Calculated properties

Within r2SCAN meta-GGA, YInW2N6 (Pbca) is found to have a calculated smallest valence-to-conduction band separation at the same k-point of 2.46 eV.
Within HSE06 hybrid DFT, K2C2N8·2H2O (P21/c) is found to have a calculated smallest valence-to-conduction band separation at the same k-point of 5.63 eV.